Computed values

Compound & Case & Theory & Remark & E(0/-1) − EV, with EV of amorphous SiO2 [eV] & CTL (0/-1) depth below the a-SiO2 CBM [eV] \\
\hline
Ta_Hf point defect close to the interface of amorphous HfO2 on amorphous SiO2 & z = 0.1 Å into a-HfO2 (z = 0 at interface 2), bonding neighbors: 7 O & HSE & one site in one model; a metastable level; includes a wider rearrangement of the stack; this method missed its lab check & 4.43 & 3.05 \\